We ran LDA+U on dittmarite-type KH2MnPO5(100) (8.5 Å thin film) (remark: not the ground state) and found that its largest spin moment on one atom is 4.667 μB.